At the HSE06 hybrid DFT level, Ba2TaSnO6 (P4/mmm) shows a V/N of 14.5 Å³ per atom.
At the MACE-MPA-0+D3(BJ) (machine-learned potential) level, C<sub>18</sub>H<sub>8</sub>N<sub>4</sub>O<sub>2</sub> (P2<sub>1</sub>/c, no. 14) (at 2 GPa) (remark: without LO-TO splitting) shows a highest optical phonon frequency at Γ of 3225 1/cm.
According to EV93, Ag2Sb2MnSe6 (C2/m) has a net magnetic moment μ of 0.36 μB per atom.
According to PET-MAD-S 1.6 (machine-learned potential), HfPt<sub>3</sub>Zn<sub>2</sub> (P4/mmm, no. 123) (remark: doubtful: it relaxed to a cell whose proportions differ from the given one's by over 8%; without LO-TO splitting) has a highest optical phonon frequency at Γ of 193 1/cm.
According to DFT (PBEsol), Fe<sub>4</sub>Co<sub>3</sub>Mn (Pmmm, no. 47) (remark: doubtful) has a net magnetic moment μ of 0.75 μB per atom.
According to r2SCAN meta-GGA, NaCdPS4 (I-4) has a hole effective mass (harmonic mean over directions) of 1.694 m0.
According to rVV10, C<sub>24</sub>H<sub>20</sub>Si (P-42<sub>1</sub>c, no. 114) (-1% biaxial strain in the (110) plane) has an effective mass of electrons of 1.71 m0.
According to DFT (PBEsol), Pd3Au3In2 (Pmmm) (-1% uniaxial strain along [001]) (remark: doubtful: the k-mesh, or the interpolation on it, may be too coarse) has a near-Fermi-level density of states (DOS, window half-width ≈ 0.2 eV) of 0.375 states/eV per atom.
According to MACE-MPA-0 (machine-learned potential), Mn<sub>2</sub>PbAl (P4/mmm, no. 123) (remark: doubtful: it relaxed to a cell whose proportions differ from the given one's by over 8%; without LO-TO splitting) has a highest optical phonon frequency at Γ of 265 1/cm.
At the HISS level, C<sub>6</sub>H<sub>4</sub>S<sub>4</sub> (P2<sub>1</sub>/c, no. 14) shows a calculated E<sub>g</sub>^dir of 2.624 eV and a hole effective mass (harmonic mean over directions) of 1.973 m0.
At the MS2 level, In<sub>5</sub>N<sub>4</sub>P (I-4m2, no. 119) shows a near-Fermi-level density of states (DOS, window half-width ≈ 0.2 eV) of 0.104 states/eV per atom.
At the HSE06 hybrid DFT level, SrCu<sub>2</sub>Se<sub>4</sub> (I4<sub>1</sub>/a, no. 88) (remark: doubtful: it includes the strain energy of another functional's geometry) shows a ΔH<sub>f</sub> of -0.63 eV atom⁻¹.
According to r2SCAN meta-GGA, FeAu<sub>2</sub>In (Pmmm, no. 47) (+3% uniaxial strain along [100], other dimensions held) has a net magnetic moment μ of 0.00 μB per atom.
At the r2SCAN meta-GGA level, RbGaHf<sub>2</sub>O<sub>6</sub> (P4/mmm, no. 123) (at 5 GPa) shows a cell length a of 5.910 Å, a length of lattice vector c of 4.007 Å, a density ρ of 7.217 g/cc, a mean distance to the closest neighbouring atom of 2.048 Å, a minimum first-shell distance around Ga of 1.903 Å and a distance from Ga to its farthest first-shell neighbor of 1.903 Å.
At the LMBJ level, Sn<sub>3</sub>Pb<sub>4</sub>SeTe<sub>6</sub> (C2/m, no. 12) shows a calculated E<sub>g</sub>^dir of 0.563 eV.
At the revTPSS level, InB4N3P2 (R3m) (remark: doubtful: it includes the strain energy of another functional's geometry) shows a ΔH<sub>f</sub> of -0.03 eV atom⁻¹.